Calculated properties

1. a-Ga-Zn-O (cation ratio Ga:Zn = 1:2), Zn atom (bonded to 4 O; 3.27 Å from the defect) at an O vacancy holding two H (charge 0; as two H on metals; the missing O was bonded to 1 Ga and 3 Zn; nearest metals Ga at 1.8 Å, Zn at 2.1 Å, Zn at 2.2 Å, Zn at 3.1 Å and Zn at 3.2 Å): HSE06 on r²SCAN geometries (remark: such values missed their lab check; a learned potential made the glass; includes a lasting rearrangement of the glass) quadrupole coupling C_Q of ⁶⁷Zn -19.7 MHz
2. amorphous InGaZnO4 with 6.9 OH per nm², band of the O-H stretch of hydrogen-bonded OH bonded to Ga and In (one mode per cell) at the reacting site before the step O-H* + O-SiMe2(NMe2)* → (O)2SiMe2* + HNMe2 (earlier: SiMe2(NMe2)2 binds at O-H and loses NMe2 as HNMe2), 1.2 nm² cell: r²SCAN+rVV10 (remark: one small patch, and a learned potential made the glass) mean length of the stretching bonds 1.028 Å, Cartesian force constant between the bond's two atoms (along the bond) 24.1 eV/Å², hydrogen-bond length from H to N 1.63 Å